Simulation summary

r2SCAN gives the neutral V_Sc defect in thortveitite (scandium pyrosilicate) (33-atom supercell) a total magnetic moment per cell of 3 Bohr magnetons and a largest on-site spin moment of 0.571 Bohr magnetons.

r2SCAN+D3(BJ) gives the Zn_Cu defect in Cu2PtC6N8H6 (space group P-3m1, No. 164) (1 out of 6) a total magnetic moment per cell of 1 Bohr magnetons and a largest on-site spin moment of 0.133 Bohr magnetons.

MS-B86bl gives the La_Ra defect in RaO (radium oxide) (space group Fm-3m, No. 225) (1 out of 16) (remark: doubtful: the moment doesn't fit the electron count, so bands are partly filled on this k-mesh) a total magnetic moment per cell of 0.778 Bohr magnetons and a largest on-site spin moment of 0.023 Bohr magnetons.

r2SCAN gives Nb substituting for Pt in VPt3 (space group Pm-3m) (1 in 24) (remark: doubtful) a total magnetic moment per cell of 12.43 Bohr magnetons.

HSE06 predicts that a neutral K vacancy (site 2 of 2) in K3CoN6O12 (space group Fm-3) (44-atom cell) has a total magnetic moment per cell of 1 Bohr magnetons.

optB88-vdW predicts that the neutral V_C defect (site 1 of 4) in SnSi5C6 (space group Pmm2, No. 25) (72-atom supercell) (remark: doubtful) has a total magnetic moment per cell of 0.142 Bohr magnetons and a largest on-site spin moment of 0.021 Bohr magnetons.

r2SCAN gives Ba substituting for La in La2YLuO6 (space group P21/c) (1 in 8) a total magnetic moment per cell of 0.972 Bohr magnetons and a largest on-site spin moment of 0.089 Bohr magnetons.

LDA predicts that the P_O defect (site 4 of 4) in NaI3O8 (space group P-4, No. 81) (3.12% P-doped) has a total magnetic moment per cell of 1 Bohr magnetons and a largest on-site spin moment of 0.312 Bohr magnetons.

PBEsol gives the neutral Mn_Sc defect in spinel Sc2MnS4 (28-atom supercell) (remark: not the ground state) a total magnetic moment per cell of 24 Bohr magnetons and a largest on-site spin moment of 4.107 Bohr magnetons.

r2SCAN predicts that the neutral V_In defect (next to 4 P) in In4GaP4As (space group I-4m2, No. 119) (30-atom supercell) (remark: doubtful: the moment doesn't fit the electron count, so bands are partly filled on this k-mesh) has a total magnetic moment per cell of 2.468 Bohr magnetons and a largest on-site spin moment of 0.422 Bohr magnetons.

LDA gives Ba substituting for W (5-fold site) in La2W2O9 (space group P-1) (1 in 4) (remark: doubtful: the moment doesn't fit the electron count, so bands are partly filled on this k-mesh) a total magnetic moment per cell of 2.76 Bohr magnetons and a largest on-site spin moment of 0.576 Bohr magnetons.

Hartree-Fock gives the neutral V_F defect (6-fold site) in Cs2MoF5 (space group P4/mmm, No. 123) (32-atom supercell) a total magnetic moment per cell of 1 Bohr magnetons and a largest on-site spin moment of 2.723 Bohr magnetons.

LDA gives the Cd_Li defect in cubic lithium sulphide (1 out of 32) a total magnetic moment per cell of 0.972 Bohr magnetons and a largest on-site spin moment of 0.176 Bohr magnetons.

PBEsol gives the In_Fe defect in Li2FeBr4 (space group Cmmm, No. 65) (1 out of 4) a total magnetic moment per cell of 11 Bohr magnetons and a largest on-site spin moment of 3.384 Bohr magnetons.

Hartree-Fock predicts that Mn substituting for Ge in hexagonal GeSb4Te7 (space group P-3m1) (1 in 4) has a total magnetic moment per cell of 5 Bohr magnetons and a largest on-site spin moment of 4.729 Bohr magnetons.

optPBE-vdW gives the Bi_S defect in a sheet of GdSI (1 out of 12) (remark: doubtful: the run may have ended in a false, metastable or unconverged electronic or spin state) a total magnetic moment per cell of 85 Bohr magnetons.

PBEsol predicts that Pd substituting for Bi (5-fold site) in HP-Bi2O3 (space group P31c) (6.25% Pd) has a total magnetic moment per cell of 1 Bohr magnetons and a largest on-site spin moment of 0.432 Bohr magnetons.

AM05 gives the Rh_Ti defect in half-Heusler TiPtGe (1 out of 8) (remark: doubtful: the moment doesn't fit the electron count, so bands are partly filled on this k-mesh) a total magnetic moment per cell of 0.567 Bohr magnetons and a largest on-site spin moment of 0.221 Bohr magnetons.

PBEsol gives the Bi_Se defect (site 1 of 3) in Mg2Cd3Se5 (space group I-4m2, No. 119) (1 out of 25) a total magnetic moment per cell of 1 Bohr magnetons and a largest on-site spin moment of 0.249 Bohr magnetons.

HSE06 gives the As_S defect in Hg3SSeTe (space group Imm2, No. 44) (1 out of 5) (remark: doubtful) a total magnetic moment per cell of 0.500 Bohr magnetons and a largest on-site spin moment of 0.116 Bohr magnetons.

MS1 predicts that the Hf_Al defect in monoclinic aluminium niobate (space group C2/m, No. 12) (25% Hf-doped) has a total magnetic moment per cell of 1 Bohr magnetons and a largest on-site spin moment of 0.606 Bohr magnetons.

HLE17 gives a neutral F vacancy (site 3 of 3) in Mn3ZnF8 (space group C222) (36-atom cell) (remark: not the ground state) a total magnetic moment per cell of 43.99 Bohr magnetons and a largest on-site spin moment of 4.727 Bohr magnetons.

BEEF-vdW predicts that the Zn_Fe defect (next to 8 Fe) in Fe3Al (triiron aluminide) (space group Fm-3m, No. 225) (1 out of 24) (remark: doubtful) has a total magnetic moment per cell of 47.09 Bohr magnetons.

rSCAN predicts that the neutral V_W defect in MnWO4 (manganese(II) tungstate) (space group P2/c, No. 13) (24-atom supercell) has a total magnetic moment per cell of 14 Bohr magnetons and a largest on-site spin moment of 3.765 Bohr magnetons.

rev-vdW-DF2 predicts that the Rh_Al defect in Ca4Al6O13 (C4A3) (space group I-43m, No. 217) (1 out of 12) has a total magnetic moment per cell of 2.001 Bohr magnetons and a largest on-site spin moment of 1.252 Bohr magnetons.

LDA gives the Sn_In defect (site 1 of 4) in In4Se3S (space group R3m, No. 160) (1 out of 16) (remark: doubtful: the moment doesn't fit the electron count, so bands are partly filled on this k-mesh) a total magnetic moment per cell of 0.558 Bohr magnetons and a largest on-site spin moment of 0.129 Bohr magnetons.

r2SCAN gives Cl substituting for S in FrAg3S2 (space group P-3m1) (1 in 12) a total magnetic moment per cell of 1 Bohr magnetons and a largest on-site spin moment of 0.163 Bohr magnetons.

HSE06 gives the Ir_Os defect in Li4OsH6 (space group R-3c, No. 167) (1 out of 4) (remark: doubtful) a total magnetic moment per cell of 0.250 Bohr magnetons and a largest on-site spin moment of 0.061 Bohr magnetons.

r2SCAN+rVV10 gives the Mn_In defect in InGaZnO4 (indium gallium zinc oxide) (space group R3m, No. 160) (1 out of 7) a total magnetic moment per cell of 4 Bohr magnetons and a largest on-site spin moment of 3.555 Bohr magnetons.

PBEsol+SOC gives the Cu_Cd defect in Mg2Cd2Se3Te (space group C2, No. 5) (12.5% Cu-doped) a total magnetic moment per cell of 0.910 Bohr magnetons, a largest on-site spin moment of 0.217 Bohr magnetons and a largest orbital moment magnitude on any atom of 0.029 Bohr magnetons.

PBEsol predicts that a neutral Zn vacancy in RbLiZnSe2 (space group I-4m2) (25-atom cell) (remark: doubtful: the moment doesn't fit the electron count, so bands are partly filled on this k-mesh) has a total magnetic moment per cell of 1.205 Bohr magnetons and a largest on-site spin moment of 0.098 Bohr magnetons.

EV93 gives the neutral Cu_i defect in chalcocyanite (copper sulphate) (48-atom supercell) (remark: not the ground state; doubtful: the moment doesn't fit the electron count, so bands are partly filled on this k-mesh) a total magnetic moment per cell of 5.421 Bohr magnetons and a largest on-site spin moment of 0.602 Bohr magnetons.